Calculated properties

Crystal & Space group & Theory & Energy of Ni²⁺'s ³T2 band [eV] & Energy of Ni²⁺'s ³T1(F) band [eV] & Energy of Ni²⁺'s ³T1(P) band [eV] \\
\hline
magnesium zinc oxide (Mg$_2$ZnO$_3$) & P$\bar{3}$m1 & NEVPT2 & 1.137 & 1.91 & 3.46 \\